{"formula": "CH3CHCHC(CH3)O adsorbed on Al/Cu-terminated η2-CuAl(001) (axes b < c < a)", "xc": "detailed balance with unit sticking on optB88-vdW//rev-vdW-DF2", "remark": "the same calculation in rev-vdW-DF2 missed its lab check on binding energies", "log10 k_des (s⁻¹) at 200 °C": -12.2, "log10 k_des (s⁻¹) at 300 °C": -6.8, "log10 k_des (s⁻¹) at 400 °C": -3.0}
{"formula": "Al(C2H5)2F adsorbed on Al-terminated NiAl(100)", "xc": "detailed balance with unit sticking on optB88-vdW//rev-vdW-DF2", "remark": "the same calculation in rev-vdW-DF2 missed its lab check on binding energies; some starts fell apart, so it may be short-lived", "log10 k_des (s⁻¹) at 200 °C": -3.9, "log10 k_des (s⁻¹) at 300 °C": 0.0, "log10 k_des (s⁻¹) at 400 °C": 2.7}
{"formula": "Hdmap adsorbed on Al-terminated Ni2Al3(10-11)", "case": "Hdmap: 1-dimethylamino-2-propanol", "xc": "detailed balance with unit sticking on r2SCAN+rVV10//rev-vdW-DF2", "remark": "the same calculation in rev-vdW-DF2 missed its lab check on binding energies", "log10 k_des (s⁻¹) at 200 °C": 3.5, "log10 k_des (s⁻¹) at 300 °C": 6.1, "log10 k_des (s⁻¹) at 400 °C": 7.9}
{"formula": "H₂O adsorbed on the ZrAl₃(110) surface, D0₂₃ structure, Al-terminated", "xc": "detailed balance with unit sticking on optB88-vdW//rev-vdW-DF2", "remark": "the same calculation in rev-vdW-DF2 missed its lab check on binding energies", "log10 k_des (s⁻¹) at 200 °C": 9.6, "log10 k_des (s⁻¹) at 300 °C": 10.5, "log10 k_des (s⁻¹) at 400 °C": 11.1}